* lone Pd adatom at a step of Ag(100) whose edge runs along a close-packed row: transition-state theory on PBEsol with r2SCAN+rVV10's prefactor (remark: the same calculation in r2SCAN+rVV10 missed its lab check on barriers; the prefactor is assumed, and may be tenfold off) exchange rate per path for step descent at 25 °C 14000 s⁻¹, exchange rate per path for step descent at 100 °C 680000 s⁻¹, exchange rate per path for step descent at 250 °C 5.4e+07 s⁻¹, exchange rate per path for step descent at 400 °C 6.2e+08 s⁻¹
* one Hf adatom at the triangular-microfaceted B step of the Al(111) surface: transition-state theory on PBEsol with r2SCAN+rVV10's prefactor (remark: the same calculation in r2SCAN+rVV10 missed its lab check on barriers; the adatom is metastable, as it's lower once it enters or rearranges the surface; the prefactor is assumed, and may be tenfold off; only a scale, as the barrier is under 3 kT) exchange rate per path for step descent at 25 °C 7.1e+11 s⁻¹, exchange rate per path for step descent at 100 °C 8.6e+11 s⁻¹, exchange rate per path for step descent at 250 °C 1.1e+12 s⁻¹, exchange rate per path for step descent at 400 °C 1.2e+12 s⁻¹
* a single Rh adatom at a B step (with a triangular microfacet) of Hf(0001): transition-state theory on r2SCAN+rVV10 with PBEsol's prefactor (remark: this method missed its lab check on barriers; the program warned about an electronic state; the slab's magnetism may be an artefact; the prefactor is assumed, and may be tenfold off) exchange rate per path for step descent at 25 °C 210 s⁻¹, exchange rate per path for step descent at 100 °C 23000 s⁻¹, exchange rate per path for step descent at 250 °C 4.8e+06 s⁻¹, exchange rate per path for step descent at 400 °C 9.4e+07 s⁻¹
* a single In adatom at an A step (with a square microfacet) of Pt(111): transition-state theory on RPBE with PBEsol's prefactor (remark: the same calculation in r2SCAN+rVV10 missed its lab check on barriers; the prefactor is assumed, and may be tenfold off) exchange rate per path for step descent at 25 °C 110 s⁻¹, exchange rate per path for step descent at 100 °C 11000 s⁻¹, exchange rate per path for step descent at 250 °C 2.3e+06 s⁻¹, exchange rate per path for step descent at 400 °C 4.4e+07 s⁻¹